Computed values

Formula & System & Method & Remark & Result \\
\hline
amorphous HfO2 with 6.7 × 10¹⁴ F atoms/cm² & reaction [C4H9S]* + MoCl5 → Cl* + [C4H9S]MoCl4 at a full inhibitor layer of butanethiol (bound by BuSH + F* → C4H9S* + HF; 4.2 per nm²), 1.19 nm² periodic slab, gas held at 10 Pa & transition-state theory on HSE06-D3(BJ)//r²SCAN+rVV10 & not checked against measurements; from a constrained structure, not a true saddle; one patch of a glass that a learned potential made; the slab has a lower form; the top may be a constrained point on the way into the layer; with estimated vibrations & activation energy for reaction out of the adsorbed state from the Arrhenius equation at 400 °C 0.65 eV \\
ruthenium (0001) surface with an ordered (2×2) oxygen adlayer in hcp hollows at 1/4 monolayer coverage & reaction Hf(NMe2)4 → C8H23HfN4* + H* (by C-H scission, on the surface's metal atoms; Hf(NMe2)4 = tetrakis(dimethylamido)hafnium) at a full inhibitor layer of (dimethylamino)trimethylsilane (bound by SiMe3(NMe2) → SiC3H9* + C2H6N*; 1.1 per nm²), less one molecule per cell,, 1.76 nm² periodic slab, gas held at 10 Pa & transition-state theory on rev-vdW-DF2//r²SCAN+rVV10 & not checked against measurements; with estimated vibrations & activation energy for reaction out of the adsorbed state from the Arrhenius equation at 250 °C 0.71 eV; lg(k/s⁻¹) for the reaction starting from the adsorbed state, 250 °C 6.3; common logarithm of the rate coefficient for the reverse process (per second) at 250 °C 6.1; log10 of the reactive uptake coefficient at 250 °C 0.0 \\
amorphous SiO2 with 4.1 OH per nm², carrying the product of O-H* + CoCp2 → O-Co(C5H5)* + CpH & reaction Co(C5H5)* + H2 → CoH* + CpH, 1.45 nm² cell, gas at 10 Pa & transition-state theory on HSE06-D3(BJ)//r²SCAN+rVV10 & not checked against measurements; a spin crossing wasn't calculated; one patch of a glass that a learned potential made; the precursor's own reaction is doubtful; the slab has a lower form & activation energy for reaction out of the adsorbed state from the Arrhenius equation at 250 °C 0.89 eV; lg(k/s⁻¹) for the reaction starting from the adsorbed state, 250 °C 3.5; common logarithm of the rate coefficient for the reverse process (per second) at 250 °C 10.4; log₁₀ of the forward reaction rate per surface site (s⁻¹) at 250 °C, back reaction ignored -8.1 \\
TiN(100) (clean surface) & reaction Ru(tmm)(CO)3 → Ru(tmm)(CO)2* + CO* (Ru(tmm)(CO)3 = tricarbonyl(trimethylenemethane)ruthenium) at a full inhibitor layer of isopropanol (bound by iPrOH → C3H7O* + ½ H2; 5.0 per nm²), 1.78 nm² periodic slab, gas held at 10 Pa & transition-state theory on r²SCAN+rVV10 & not checked against measurements; with estimated vibrations & activation energy for reaction out of the adsorbed state from the Arrhenius equation at 250 °C 2.30 eV; log₁₀ of the Arrhenius prefactor for the surface reaction starting from the adsorbed state, in s⁻¹, at 250 °C 11.3; lg(k/s⁻¹) for the reaction starting from the adsorbed state, 250 °C -10.9; common logarithm of the rate coefficient for the reverse process (per second) at 250 °C -0.5; log₁₀ of the forward reaction rate per surface site (s⁻¹) at 250 °C, back reaction ignored -20.9 \\
clean (111) facet of Cu & reaction Ru(tmm)(CO)3 → Ru(CO)3* + tmm* (Ru(tmm)(CO)3 = tricarbonyl(trimethylenemethane)ruthenium) at a full inhibitor layer of octylphosphonic acid (bound by OctPO3H2 → PC8H18O3* + ½ H2; 5.4 per nm²), less one molecule per cell,, 1.48 nm² periodic slab, gas held at 10 Pa & transition-state theory on optB88-vdW//r²SCAN+rVV10 & not checked against measurements; a surface atom is drawn up, over an unknown barrier; from a constrained structure, not a true saddle; its electronic state is in doubt; the inhibitors move aside, over an unknown barrier; the reference layer relaxed to a lower form; with estimated vibrations & activation energy for reaction out of the adsorbed state from the Arrhenius equation at 250 °C 3.35 eV; lg(k/s⁻¹) for the reaction starting from the adsorbed state, 250 °C -19.0; log10 of the reactive uptake coefficient at 250 °C -32.6 \\
clean (110) facet of W & reaction Hf(MeCp)2Me2 → C14H19Hf* + H* (by C-H scission; Hf(MeCp)2Me2 = dimethylbis(methylcyclopentadienyl)hafnium) at a full inhibitor layer of bis(dimethylamino)dimethylsilane (bound by SiMe2(NMe2)2 → SiC4H12N* + C2H6N*; 1.3 per nm²), 1.48 nm² periodic slab, gas held at 10 Pa & transition-state theory on rev-vdW-DF2//r²SCAN+rVV10 & not checked against measurements; the inhibitors move aside, over an unknown barrier; with estimated vibrations & activation energy for reaction out of the adsorbed state from the Arrhenius equation at 250 °C 1.24 eV; lg(k/s⁻¹) for the reaction starting from the adsorbed state, 250 °C -0.7; common logarithm of the rate coefficient for the reverse process (per second) at 250 °C 6.2; log10 of the reactive uptake coefficient at 250 °C -14.5 \\